Computed values

r²SCAN+rVV10 run on BaCoTe2O8 in C2/m, (100) surface, 12.7 Å film finished: E_vac − E_VBM = 5.2 eV
GAM run on ordered Mg0.2Cd0.8Se, film with its surfaces parallel to the (010) planes, roughly 9 Å in thickness, a {110} face of the cubic parent, outermost selenium substituted with sulfur finished: E_vac − E_VBM = 5.9 eV
r²SCAN+D3(BJ) run on Al2CS in I-42d, (110) surface, 8.9 Å film finished: E_vac − E_VBM = 5.2 eV
PBE0@PBE run on Li2CN2(100) in I4/mmm, 7.3 Å thick layer finished: E_vac − E_VBM = 6.1 eV
HSE06 hybrid DFT run on Tl2ZrSe3(010) in P2_1/m, 8.0 Å thick layer finished: E_vac − E_VBM = 5.8 eV
HLE17 run on Mg2CdO3(010) in Cc, 15.1 Å thick layer finished: E_vac − E_VBM = 6.6 eV
DFT (PBEsol) run on Cs4TlCl5 in I4, (110) surface, 7.6 Å film finished: E_vac − E_VBM = 4.9 eV
vdW-DF3-opt2 run on HfSe3, isolated sheet finished: E_vac − E_VBM = 5.5 eV